Zr6C3ON2 [C2/m, No. 12] by r2SCAN → states at the Fermi level 0.25 per eV per atom
Ni5Pt6Ge [Immm] by r2SCAN → electrons per atom (filled shells, Ni 3d) 8.7, band centre from the Fermi level (filled shells, Ni 3d) -1.99 eV, electrons per atom (filled shells, Pt 5d) 9.0, band centre from the Fermi level (filled shells, Pt 5d) -3.80 eV, electrons per atom (filled shells, Ge 4s) 1.5, band centre from the Fermi level (filled shells, Ge 4s) -9.78 eV